Simulation summary

HfTe5 (Cmcm)
functional: r2SCAN+rVV10
abs. cross section per particle volume (small sphere in water, 400–700 nm): 17 μm²/μm³
abs. cross section per particle volume (small sphere in water, 700–1350 nm): 3.5 μm²/μm³

SnLa3 (Pm-3m)
functional: r2SCAN meta-GGA
interband contribution to ε_2 at 0.5 eV: 59
interband contribution to ε_2 at 0.75 eV: 49
interband contribution to ε_2 at 1 eV: 44
interband contribution to ε_2 at 1.25 eV: 34
interband contribution to ε_2 at 1.5 eV: 23
interband contribution to ε_2 at 2 eV: 19

Ni6GaAs (P4/mmm)
functional: r2SCAN meta-GGA
E_f: -0.2 eV atom⁻¹

Li2LaTa2O7 (I4/mmm)
functional: r2SCAN meta-GGA
occupation n_5d per La atom: 1.1
band center ε_5d − E_F of occupied La states: -7.10 eV
occupation n_4f per La atom: 0.3
band center ε_4f − E_F of occupied La states: -4.43 eV
occupation n_5d per Ta atom: 2.5
band center ε_5d − E_F of occupied Ta states: -7.37 eV

Au2AgNiBa6 (R3)
functional: r2SCAN meta-GGA
ρλ along the worst axis: 51.1 ×10⁻¹⁶ Ω m²

BaSc2O(BO3)2 (R32)
functional: r2SCAN meta-GGA
average Bader volume of Ba: 25.3 Å^3
average Bader volume of Sc: 10.5 Å^3
average Bader volume of B: 1.7 Å^3
average Bader volume of O: 19.5 Å^3

GaAu6Sr (R-3m)
functional: r2SCAN meta-GGA
partial DOS of Sr 4d states at E_F per eV and Sr atom: 0.18
partial DOS of Au 5d states at E_F per eV and Au atom: 0.049
partial DOS of Ga 4s states at E_F per eV and Ga atom: 0.070
partial DOS of Ga 4p states at E_F per eV and Ga atom: 0.30

Li2Mn3RhO8 (C2/m)
functional: r2SCAN+U
conduction-band effective mass: 0.91 m_e

Pu2H2IBr3 (P3m1)
functional: r2SCAN+rVV10
net magnetization: 0.0 μB per atom

Li5BrO6 (C2/m)
functional: r2SCAN meta-GGA
bromine electric field gradient (V_zz): -0.87 ×10²¹ V/m²
EFG asymmetry (Br): 0.47
Br quadrupolar coupling magnitude: 6.47 MHz
highest ν_NQR(Br): 3.35 MHz

RbCuRhCl6 (C2)
functional: HSE06 hybrid DFT
largest absolute integrated magnetization in any Cu atomic sphere: 0.69 Bohr magnetons

AuYSrSe3 (Cmcm)
functional: HSE06 hybrid DFT
calculated E_g (direct): 2.02 eV
calculated E_g (with SOC): 1.93 eV
calculated spin-orbit-corrected direct band-gap energy: 1.93 eV